Calculated properties

When the reaction [C6H6N]* + GaMe3 → Me* + [C6H6N]GaMe2 (GaMe3 = trimethylgallium) at a full inhibitor layer of aniline (bound by aniline + OH* → C6H6N* + H2O; 4.2 per nm²) on amorphous HfO$_{2}$ film surface with an areal OH density of 6.7/nm² (A = 1.19 nm² per cell) is calculated with r²SCAN+rVV10 (remark: not checked against measurements; from a constrained structure, not a true saddle; one patch of a glass that a learned potential made), the transition-state energy relative to the separated reactants is 1.15 eV and the surface reaction barrier starting from the adsorbed state is 1.72 eV. We ran rev-vdW-DF2//r²SCAN+rVV10 on the reaction WF6 → WF5* + F* at a full inhibitor layer of acetylacetone (enol) (bound by Hacac → C5H7O2* + ½ H2; 2.7 per nm²), less one molecule per cell, on bare tungsten(110) (A = 1.48 nm² per cell) (remark: not checked against measurements; an unconfirmed saddle) and found that its transition-state energy relative to the separated reactants is -2.00 eV, its surface reaction barrier starting from the adsorbed state is 0.02 eV and its E$_{TS}$(inhibited) − E$_{TS}$(uninhibited), each at its best site is -0.43 eV. When the reaction Ru(EtCp)2 → C14H17Ru* + H* (by C-H scission; Ru(EtCp)2 = bis(ethylcyclopentadienyl)ruthenium) at a full inhibitor layer of pinacolborane (bound by HBpin → BC6H12O2* + ½ H2; 2.5 per nm²) on bare ruthenium(0001) (A = 1.57 nm² per cell) is calculated with optB88-vdW//r²SCAN+rVV10 (remark: not checked against measurements), the transition-state energy relative to the separated reactants is 1.28 eV, the surface reaction barrier starting from the adsorbed state is 2.09 eV, the E$_{TS}$(inhibited) − E$_{TS}$(uninhibited), each at its best site is 2.96 eV and the ΔE$_{rxn}$ (separated reactants → adsorbed products) is 0.61 eV.